Simulation summary

[PBEsol on rescaled r2SCAN geometries] cubic Al (Fm-3m, cubic), decohesion at a (111) layer of interstitial fluorine atoms, 3.63 F atoms/nm² (1 per 4 primitive surface cells), charge-neutral supercell, cleaved between atomic layers 2.30 Å apart (remark: not checked against measurements): change in relaxed work of separation per F atom (bulk-to-surface segregation energy, negative if embrittling) = -1.94 eV, relaxed (W_sep − W_sep,pure)/W_sep,pure = -56.9 %, Griffith work of fracture after relaxation (both fracture surfaces together) = 0.843 J/m2
[r2SCAN+rVV10] originally bare AlN(10-10) in which 2.2 N per nm² were replaced by 3 F apiece, 0.93 nm² supercell: q_Al from Bader analysis before modification, averaged over surface Al that will bond to 1 added F = 2.47 e, avg. Bader partial charge, surface Al carrying 1 added F, after modification = 2.53 e, avg. Al-N back bond length, surface before modification, intact bonds, surface Al with 1 added F = 1.861 Å, ⟨d(Al–N)⟩ of the intact back bonds after modification for surface Al bonded to 1 of the added F atoms = 1.885 Å
[RPBE//r2SCAN+rVV10] otherwise H-covered Si(001)-2×1, reaction B2H6(g) → BH3* + BH3(g) (dissociative adsorption; one BH3 stays on the Si atom) at the two atoms of one dimer (bare Si and bare Sb), 2.36 nm² cell (remark: r2SCAN+rVV10 missed its lab check on barriers; no saddle was found; other bonds change too; the surface rearranged as it relaxed): activation energy relative to the initial point of the path = 1.22 eV, overall energy barrier including desorption (largest rise from any state to a later one) = 1.29 eV
[r2SCAN ΔSCF on r2SCAN+rVV10 geometries] hydroxylated monoclinic HfO2(-111) surface (2.3 terminal OH/nm², 2.3 bridging OH/nm²), surface O atom (bonded to 2 Hf, and to Hf of the adsorbate; 0.6 Å below the adsorbate-free surface's top heavy atom) beside the adsorbed product of the step (O)2HfCl2* + H2O → (O)2HfCl(OH)* + HCl (earlier: HfCl4 binds at O-H and loses Cl as HCl, then the grafted group loses Cl as HCl to another O-H), adsorbed at an areal density of 0.76/nm² (remark: its lab check passed, but had no case like this; the product may have lower forms): O 1s core ionization energy (relative to the vacuum level of the surface with no adsorbate, calibrated using one experimental peak) = 535.67 eV, O 1s BE shift from the substrate signal = 0.47 eV, initial-state O 1s chemical shift referenced to the substrate signal = 0.22 eV, O 1s XPS shift due to final-state effects, measured from the substrate's own peak = 0.25 eV